First-principles data

We ran PET-OMAD-S+D3(BJ) (machine-learned potential) on BrCl2CsPb perovskite [P4/mmm] and found that its shear modulus (Hill average) is 8.75 GPa, its Young's modulus (Hill average) is 23.55 GPa, its elastic constant C11 is 63.85 GPa, its elastic constant C12 is 7.37 GPa, its elastic constant C13 is 6.57 GPa and its elastic constant C33 is 60.58 GPa. When zinc-blende GeSi [F-43m] is calculated with DFT-r2SCAN, the shear modulus (Hill average) is 62.97 GPa, the Young's modulus (Hill average) is 151.4 GPa, the energy relative to the P-3m1 structure is -3.77 meV/atom, the Poisson's ratio (Hill average) is 0.202 and the Vickers hardness (empirical estimate) is 9.508 GPa. When Zn2STe [P3m1] is calculated with Stillinger-Weber (force field), the shear modulus (Hill average) is 34.84 GPa, the Young's modulus (Hill average) is 93.43 GPa, the elastic constant C11 is 176.0 GPa, the elastic constant C12 is 89.83 GPa, the elastic constant C13 is 63.78 GPa and the elastic constant C33 is 120.0 GPa. We ran DFT-PBEsol on CdTe2Zn [P3m1] and found that its shear modulus (Hill average) is 17.20 GPa, its Young's modulus (Hill average) is 45.74 GPa, its elastic constant C11 is 67.33 GPa, its elastic constant C12 is 33.92 GPa and its elastic constant C13 is 28.51 GPa.